{"formula": "clean Ta(110) surface", "case": "surface Ta atom (bonded to H and 10 Ta, and to C and Ga of the adsorbate; 0.1 Å above the adsorbate-free surface's top heavy atom) beside reacted GaEt3 (split into C2H5Ga (on Ta), C2H5 (on Ta), C2H4 (on Ta) and H (on Ta)), coverage 0.81 per nm²", "xc": "PBEsol ΔSCF on r2SCAN+rVV10 geometries", "remark": "its lab check passed, but had no case like this; other products may be lower", "Ta 4f7/2 binding energy (referenced to the Fermi level, calibrated to one measured line) [eV]": 22.06, "XPS chemical shift of Ta 4f7/2 from the substrate component [eV]": 0.49}
{"formula": "clean (100) facet of the cubic polymorph of TaN (distorted structure)", "case": "surface Ta atom (bonded to 5 N and H, and to C of the adsorbate; 0.7 Å below the adsorbate-free surface's top heavy atom; one of 2 alike) beside intact adsorbed GaMe3, coverage 0.65 per nm²", "xc": "RPBE ΔSCF on r2SCAN+rVV10 geometries", "remark": "its lab check passed, but had no case like this; the thin slab distorts; the surface is metastable, as it has a lower form; the slab is probably too thin, so it may be 0.4 eV off; its calibration, in a metal, may not carry over", "Ta 4f7/2 binding energy (referenced to the Fermi level, calibrated to one measured line) [eV]": 23.83}